Simulation summary

Measurements on Si3N4 (amorphous) find an electron mass of 0.5 m_e (film, approximate value). β-Si3N4 (shear strain of +3% between the [1-100] and [11-20] directions) was studied in PBE, where its electron effective mass equals 0.50 m_e.
Ga2ScBN4 (space group P3m1) (fixed Ga2AlBN4 cell) was studied in optB88-vdW, where its electron effective mass equals 0.60 m_e.
Within r2SCAN, ScAlN2 (space group Cm) (+1.5% uniaxial strain along [001]) is found to have an electron effective mass of 1.18 m_e.
Within LDA, Sr2TiSnO6 (strontium titanium tin oxide) (space group I4/m) (+1.5% [001] uniaxial strain, lateral dimensions fixed) is found to have an electron effective mass of 0.56 m_e.
Experiment gives SnO2 (P42/mnm) an electron mass of 0.3 m_e (density-of-states). Within PBEsol, SnO2 (space group P42/nmc) is found to have an electron effective mass of 0.15 m_e.
HfPtS2Se2 (space group Pm) (shear strain of +4.5% between the [010] and [100] directions) was studied in PBE+D3(BJ), where its electron effective mass equals 0.51 m_e.
Within PBE, Cd3Ga2SnO8 (cadmium gallium tin oxide) (space group Cm) (+2% biaxial (100) strain at constant perpendicular cell length) is found to have an electron effective mass of 0.12 m_e.
Within PBE, PbZrO3 (space group P4mm) (+1.2% biaxial strain in the (100) plane) is found to have an electron effective mass of 0.33 m_e.